DFT results

compound	symmetry	functional	density of states N(E) averaged over approximately EF ± 0.2 eV [states/eV per atom]	polarization-averaged intraband plasma energy [eV]	basal-plane Drude plasma energy ħω_p [eV]	free-carrier plasma energy in the c direction [eV]	bulk resistivity × MFP, directional mean [10⁻¹⁶ Ω m²]	bulk resistivity × MFP, basal plane [10⁻¹⁶ Ω m²]
ScAg5	P-62m	r²SCAN	0.511	5.113	4.641	5.946	13.13	15.15